According to DFT-PBEsol, CaIrO3-type MgSiO3 (+2% [010] uniaxial strain) has a calculated E_gap of 4.7 eV. In experiments on unstrained MgSiO3 (enstatite, Pbca), the band gap is 8.8 eV (300 K, normal-incidence specular reflectance). At the SOGGA11-X level, MgSnO3 (P2_1/m) shows a calculated E_gap of 5.3 eV. When MgSnO3 (phase not stated) is measured, the optical gap is 3.38 eV (film, direct allowed, spray-deposited from 1:1 Mg:Sn solution, annealed at 500 C, Tauc plot).